Simulation summary

Calculations on Hf2LaKO6 in Amm2 (under 8 GPa pressure, Cm symmetry before relaxation) with r²SCAN (remark: doubtful: it includes the strain energy of another functional's geometry) yield an enthalpy relative to the Amm2 phase of 0.010 meV per atom.